| Formula | Symmetry | Method | Reciprocal of the direction-averaged inverse hole effective mass [m₀] |
|---|---|---|---|
| Tl3GeF7 | P4/mbm, #127 | r2SCAN | 1.167 |